optPBE-vdW gives Cu_{As}× in CuGeAsSe (No. 160) (28 atoms per supercell, pure elements as reference) (remark: doubtful: it includes the strain energy of another functional's geometry) an energy of formation of 0.68 eV.

AM05 gives Vac_{Sb}× (next to 4 In) in GaIn₅Sb₆ (No. 3) (24 atoms per supercell, pure elements as reference) (remark: doubtful: it includes the strain energy of another functional's geometry) an energy of formation of 2.33 eV.

r2SCAN gives a neutral Y vacancy in YNiSi (I41md) (30-atom cell, from the pure elements) an energy of formation of 4.81 eV.

r2SCAN gives Fe_{Ni}× (next to 4 B, 5 Fe and 6 Ni) in Ni₃Fe₅B₄ (No. 38) (36 atoms per supercell, pure elements as reference) an energy of formation of -0.03 eV.

LDA gives Pb_{Mg}× (site 3 of 3) in Pb₄Mg₃S₃Se₄ (No. 160) (42 atoms per supercell, pure elements as reference) (remark: doubtful: it includes the strain energy of another functional's geometry) an energy of formation of 1.27 eV.

HSE06 predicts that Vac_{Se}× (site 3 of 3) in ZnY₆Se₅ (No. 12) (36 atoms per supercell, pure elements as reference) (remark: doubtful: it includes the strain energy of another functional's geometry) has an energy of formation of 4.52 eV.

LDA predicts that a neutral Y interstitial in Y2IrNiB2N2 (P-4m2) (32-atom cell, from the pure elements) (remark: doubtful: it includes the strain energy of another functional's geometry) has an energy of formation of 6.82 eV.

r2SCAN predicts that Vac_{Mo}× in Ru₃MoTi₄ (No. 123) (32 atoms per supercell, pure elements as reference) has an energy of formation of 1.88 eV.

r2SCAN gives Znᵢ× in Zn₅NiPd (No. 123) (28 atoms per supercell, pure elements as reference) an energy of formation of -0.48 eV.

TM predicts that a neutral Tl vacancy (4-fold site) in Tl2CuAsO4 (P21) (32-atom cell, from the pure elements) (remark: doubtful: it includes the strain energy of another functional's geometry) has an energy of formation of 2.08 eV.

HSE06 gives Li_{U}× in ULi₂N₂ (No. 164) (30 atoms per supercell, pure elements as reference) (remark: doubtful: it includes the strain energy of another functional's geometry) an energy of formation of 0.96 eV.

r2SCAN gives Vac_{Fe}× (4-fold site) in Fe₆ZrP₄ (No. 187) (33 atoms per supercell, pure elements as reference) an energy of formation of 0.82 eV.